DFT results

At the HSE06 on r²SCAN geometries level, an H atom (of a hydroxyl; nearest O at 0.970 and 2.47 Å; its O has Ga at 2.07 Å (which has 5 O), Zn at 2.15 Å (4 O), In at 2.46 Å (5 O)) at interstitial H (charge -1; as a hydroxyl; nearest metals Ga at 2.4 Å, Zn at 2.6 Å, In at 2.8 Å, Zn at 3.3 Å and Zn at 3.4 Å) in reduced-density amorphous InGaZnO4 (ρ = 4.75 g cm⁻³) (remark: such values missed their lab check, which had only other elements; a learned potential made the glass; metals trap two of the electrons, and in HSE06 such forms are almost never as stable as charge +1; includes a lasting rearrangement of the glass) shows a quadrupole coupling C_Q of ²H of 0.293 MHz and a field-gradient asymmetry η of 0.03.
According to binary-encounter-Bethe (BEB) theory on Hartree-Fock orbitals with an ωB97M-V threshold, gaseous HfCl4(AsH3) (name: (arsine)tetrachlorohafnium) (remark: not checked against measurements; Hartree-Fock's electronic state may differ from DFT's) has a peak total electron-impact ionization cross section of 20.1 Å² and an electron energy at the peak of the ionization cross section of 70 eV.
At the r²SCAN ΔSCF on r²SCAN+rVV10 geometries level, a Si atom (in C6H15NSi; bonded to 2 H and N, and to 3 W of the surface) of reacted SiH3(NiPr2) (split into C6H16NSi (on W) and H (on W)) on bare W(110) (coverage 0.88 per nm²) (remark: its lab check passed, but had no case like this; other products may be lower) shows a core-level Si 2p3/2 binding energy (from the Fermi level, calibrated to one measured line) of 100.39 eV.
At the optB88-vdW//rev-vdW-DF2 level, loss of one I atom from adsorbed SiBr3I to the surface, forming SiBr3* and I*, on Si-terminated MoSi2(112) in the tetragonal phase (remark: the same calculation in rev-vdW-DF2 missed its lab check; an adsorbate has partly split) shows an activation barrier from the adsorbed reactant of 0.48 eV.
According to HSE06 (partly with r²SCAN force constants) + T-matrix and Boltzmann transport, carbon at the oxygen position (C_O) in corundum-type gallium(III) oxide (charge state +4, off-site C (interstitial–vacancy-like), free-carrier scattering neglected, defect concentration 1×10²⁰ cm⁻³) (remark: the same calculation in r2SCAN missed its lab check on dopants that give free carriers; the defect's scattering is probably a little low) has a mean phonon-defect scattering rate from the force-constant change alone (1.5 THz) of 51 ns⁻¹, a mean phonon-defect scattering rate from the force-constant change alone (2 THz) of 250 ns⁻¹, a mean phonon-defect scattering rate from the force-constant change alone (3 THz) of 380 ns⁻¹, a mean phonon-defect scattering rate from the force-constant change alone (4 THz) of 260 ns⁻¹, a mean phonon-defect scattering rate from the force-constant change alone (6 THz) of 250 ns⁻¹ and a mean phonon-defect scattering rate from the force-constant change alone (8 THz) of 280 ns⁻¹.
At the CCSD(T)//ωB97X-D3(BJ) level, gaseous H2S2 (name: disulfane) shows a vertical ionization energy of 10.07 eV, an adiabatic ionization energy of 9.03 eV and an adiabatic electron affinity of 0.66 eV.
At the HSE level, boron at the germanium position (B_Ge) in quartz-type germania (charge +1, spin 1, about C1 symmetry, nucleus: B with 4 O at 1.38 to 1.56 Å, part of the defect, 1.56 Å from the atom with the most spin) (remark: a lower, rearranged state exists; in a test radical the isotropic part was over 25% off the all-electron value) shows a principal ¹¹B hyperfine value (smallest in size) of -17.0 MHz, a principal ¹¹B hyperfine value (middle in size) of -18.8 MHz, a principal ¹¹B hyperfine value (largest in size) of -20.3 MHz and a core-polarization part of the isotropic ¹¹B hyperfine coupling of 2.02 MHz.
According to RPBE on rescaled rev-vdW-DF2 geometries, O_Al in Al3Sc(111) (top surface layer, Al/Sc-terminated) (O does not stay on-site when relaxed) (remark: the same calculation in rev-vdW-DF2 missed its lab check on pure metals; metastable, as a structure with a displaced host atom lies lower) has a substitution energy (O taken from gaseous H2O minus H2, Al returned to solid Al) of -0.11 eV and a segregation energy (from the like site 4.9 Å deep, negative if this site is favored) of -0.91 eV.